{"formula": "single Mo atom inserted into an organosilicate glass network (SiCOH) with a 2:3 ratio of methyl groups to Si atoms", "case": "charge: +1, configurational average over supercells", "xc": "DFT (r2SCAN)", "remark": "the glass is a bond-switching model", "Bader net charge qB of Mo at the top of the migration barrier [e]": 0.96, "glass strain energy at the top of the migration barrier [eV]": 1.37}
{"formula": "β-Si3N4(0001) surface with 6.0 NH2/nm² and 6.0 NH/nm²", "case": "reaction Ga-N-H* + SiH2Cl2 → Ga-N-SiH2Cl* + HCl (next cycle's ligand exchange; following N-H* + GaMe3 → N-GaMe2* + CH4 and then N-GaMe2* + NH3 → N-GaMe(NH2)* + CH4 and then N-GaMe(NH2)* + NH3 → N-Ga(NH2)2* + CH4; the grafted Ga is bonded to one N and one NH2 of the surface), computational cell spanning 1.50 nm^2", "xc": "rev-vdW-DF2//r²SCAN+rVV10", "remark": "not checked against measurements", "ΔE_ads of the pre-reaction complex (negative when bound) [eV]": -1.32, "energy of the separated products relative to the separated reactants [eV]": -0.06, "reaction energy from separated reactants to separated products at the most favorable site found [eV]": -0.14, "energy of the adsorbed products relative to the separated reactants, prior to desorption [eV]": -1.12, "energy cost of releasing the product molecule from the surface into the gas phase [eV]": 1.06}
{"formula": "decomposition of Zr(CH3)F3* to ZrF3* + CH3* on D0₂₃-structured (I4/mmm) ZrAl3(110) with Al termination", "xc": "harmonic transition-state theory on rev-vdW-DF2", "remark": "this method missed its lab check on barriers", "log10(kf/s⁻¹) at 200 °C": 2.9, "log10(kf/s⁻¹) at 300 °C": 4.8, "log10(kf/s⁻¹) at 400 °C": 6.2, "base-10 logarithm of the per-site reverse rate constant in s⁻¹ at 300 °C and unit coverages": 8.6}
{"formula": "bare amorphous InGaZnO4", "case": "band of the rock of CH3 bonded to Ga (2 modes per cell) at the reacting site after the step AlMe2* → AlMe* + Me* (earlier: AlMe3 monomer dissociates at its bond to Me), slab model with a cell area of 1.2 nm²", "xc": "r²SCAN+rVV10", "remark": "such values missed their lab check in r2SCAN+rVV10; one small patch, and a learned potential made the glass; the product may have lower forms", "intensity-weighted band center in the harmonic approximation [cm-1]": 769, "harmonic band position after H → D exchange [cm-1]": 587}
{"formula": "fluorite calcium difluoride", "case": "defect pair of La replacing Ca and O replacing F, minimum-energy configuration at every charge state", "xc": "DD-r²SCAN", "remark": "not checked against measurements", "isotropic elastic dipole in charge state 0 (positive for lattice expansion) [eV]": 6.5}
{"formula": "α-cristobalite SiO2(101) surface with 4.9 single silanol groups/nm²", "case": "reaction O-SiH(NMe2)2* + OH → O-SiH(NMe2)(NMeCH2)* + H2O (hydrogen abstraction by a radical; following O-H* + SiH(NMe2)3 → O-SiH(NMe2)2* + HNMe2; the grafted Si is bonded to one O of the surface), computational cell spanning 1.63 nm^2", "xc": "r²SCAN+rVV10", "vacuum-aligned highest occupied eigenvalue of the initial slab [eV]": -5.45, "position of the initial slab's lowest empty electronic state relative to E_vac [eV]": -1.02, "highest occupied level of the slab relative to the vacuum level after the reaction and removal of any gaseous product [eV]": -3.59, "position of the reacted slab's lowest empty electronic state relative to E_vac after release of any product gas [eV]": -1.31}
{"formula": "a-InGaZnO (In:Ga:Zn = 1:3:6)", "case": "H atom (neighbours Ga at 1.74 Å (which has 3 O), Zn at 1.81 Å (3 O); nearest O at 2.72 and 2.82 Å) at an O vacancy holding one H (charge 0; as H on metal; the missing O was bonded to 2 Ga and 2 Zn; nearest metals Zn at 2.0 Å, Zn at 2.1 Å, Ga at 2.1 Å, Ga at 2.3 Å and Zn at 3.1 Å)", "xc": "HSE06 on r²SCAN geometries", "remark": "a learned potential made the glass; this form is never the stable one in HSE06", "atomic s spin population ρs in the PAW sphere [electrons]": 0.012}
{"formula": "a single Bi adatom on Ag(100)", "xc": "DFT-PBEsol", "remark": "the same calculation in r2SCAN+rVV10 missed its lab check on metal adatoms", "adsorption energy relative to the free atom (negative = bound) [eV]": -3.210}